r2SCAN+rVV10 run on a (111) superlattice of perovskite SrTiO3 and BaTiO3, 3 and 1 cation planes in turn, stress-free, space group Cm (remark: not checked against measurements) finished: proportion of the valence band edge derived from oxygen states = 0.99, fractional contribution of titanium to the conduction band edge = 0.92, fractional contribution of oxygen to the conduction band edge = 0.05
r2SCAN+rVV10 run on Ge-substituted rutile TiO2 (1 Ge_Ti per 8-f.u. cell), C2/m film in (110) orientation, strained -2% along both in-plane directions (remark: not checked against measurements; for one orientation of the dopants) finished: proportion of the valence band edge derived from oxygen states = 0.98, fractional contribution of titanium to the conduction band edge = 0.90, fractional contribution of oxygen to the conduction band edge = 0.08
r2SCAN+rVV10 run on anatase-type TiO2 with Si occupying 1 of the Ti sites in 8 formula units, epitaxial (101) film at +2% misfit strain, monoclinic Cm (remark: not checked against measurements) finished: proportion of the valence band edge derived from oxygen states = 0.95, proportion of the valence band edge derived from titanium states = 0.05, fractional contribution of titanium to the conduction band edge = 0.98
r2SCAN+rVV10 run on Ruddlesden-Popper phase Ba3Zr2O7, (001) film at -2% biaxial strain, space group Ccce (remark: not checked against measurements) finished: proportion of the valence band edge derived from oxygen states = 0.98, fractional contribution of zirconium to the conduction band edge = 0.90, fractional contribution of barium to the conduction band edge = 0.06
r2SCAN+rVV10 run on anatase TiO2, (100) film at +0.5% biaxial strain, space group Imma (remark: not checked against measurements) finished: proportion of the valence band edge derived from oxygen states = 0.97, fractional contribution of titanium to the conduction band edge = 0.98
r2SCAN+rVV10 run on Ruddlesden-Popper phase Sr3Zr2O7, stress-free, space group Cmc21 (remark: not checked against measurements) finished: proportion of the valence band edge derived from oxygen states = 0.95, fractional contribution of zirconium to the conduction band edge = 0.86, fractional contribution of strontium to the conduction band edge = 0.09, fractional contribution of oxygen to the conduction band edge = 0.05
r2SCAN+rVV10 run on Ruddlesden-Popper Sr3Ti2O7 with 2 Sr replaced by La and 2 Ti replaced by Sc per 2 formula units, lowest-energy config. found, stress = 0, SG P-1 (remark: not checked against measurements) finished: proportion of the valence band edge derived from oxygen states = 0.94, fractional contribution of titanium to the conduction band edge = 0.71, fractional contribution of scandium to the conduction band edge = 0.16, fractional contribution of oxygen to the conduction band edge = 0.06
r2SCAN+rVV10 run on Ruddlesden-Popper phase Sr4Hf3O10, unstressed P21/c structure (remark: not checked against measurements; the Ruddlesden-Popper cell can't hold tilts that may lower it) finished: proportion of the valence band edge derived from oxygen states = 0.95, fractional contribution of hafnium to the conduction band edge = 0.80, fractional contribution of strontium to the conduction band edge = 0.14, fractional contribution of oxygen to the conduction band edge = 0.06
r2SCAN+rVV10 run on Y-substituted rutile TiO2 (12-f.u. supercell, 2 Y_Ti, 1 oxygen vacancy), lowest-energy config. found, stress σ = 0, s.g. P1 (remark: not checked against measurements; the rutile cell can't hold a distortion that may lower it) finished: proportion of the valence band edge derived from oxygen states = 0.98, fractional contribution of titanium to the conduction band edge = 0.89, fractional contribution of oxygen to the conduction band edge = 0.09
r2SCAN+rVV10 run on 8-formula-unit anatase TiO2 cell containing 1 Bi_Ti and 1 F_O, energetically most favorable arrangement found, stress-free monoclinic cell (Cm) (remark: not checked against measurements; functionals give different space groups) finished: proportion of the valence band edge derived from oxygen states = 0.75, proportion of the valence band edge derived from bismuth states = 0.18, proportion of the valence band edge derived from titanium states = 0.06, fractional contribution of titanium to the conduction band edge = 0.98
r2SCAN+rVV10 run on anatase-type TiO2 with Sn occupying 1 of the Ti sites in 16 formula units, unstressed P-4m2 structure (remark: not checked against measurements) finished: proportion of the valence band edge derived from oxygen states = 0.97, fractional contribution of titanium to the conduction band edge = 0.97
r2SCAN+rVV10 run on SrHfO3 (perovskite, 8 f.u. cell, 1 Mg in place of Hf, 2 La in place of Sr), lowest-energy config. found, stress σ = 0, s.g. P1 (remark: not checked against measurements) finished: proportion of the valence band edge derived from oxygen states = 0.93, fractional contribution of hafnium to the conduction band edge = 0.69, fractional contribution of lanthanum to the conduction band edge = 0.19, fractional contribution of oxygen to the conduction band edge = 0.07, fractional contribution of strontium to the conduction band edge = 0.05
r2SCAN+rVV10 run on TiO2 in its rutile form, (100) film strained 50% of the way to the lattice of WO2, space group Pnnm (remark: not checked against measurements; its symmetry isn't settled) finished: proportion of the valence band edge derived from oxygen states = 0.92, proportion of the valence band edge derived from titanium states = 0.08, fractional contribution of titanium to the conduction band edge = 0.94, fractional contribution of oxygen to the conduction band edge = 0.06
r2SCAN+rVV10 run on perovskite SrTiO3 with 2 Hf for Ti in 8 formula units, one quasi-random cell, stress-free, space group Cc (remark: not checked against measurements; functionals give different space groups) finished: proportion of the valence band edge derived from oxygen states = 0.98, fractional contribution of titanium to the conduction band edge = 0.90, fractional contribution of oxygen to the conduction band edge = 0.07
r2SCAN+rVV10 run on perovskite compound LaScO3, P21/m film in (001) orientation, strained +2% along both in-plane directions (remark: not checked against measurements) finished: proportion of the valence band edge derived from oxygen states = 0.95, fractional contribution of scandium to the conduction band edge = 0.59, fractional contribution of lanthanum to the conduction band edge = 0.37
r2SCAN+rVV10 run on rutile TiO2 supercell (12 formula units) with 4 Mg and 8 Ta substituting for Ti atoms, lowest-energy config. found, stress = 0, SG P42/mnm (remark: not checked against measurements) finished: proportion of the valence band edge derived from oxygen states = 1, fractional contribution of tantalum to the conduction band edge = 0.91, fractional contribution of oxygen to the conduction band edge = 0.09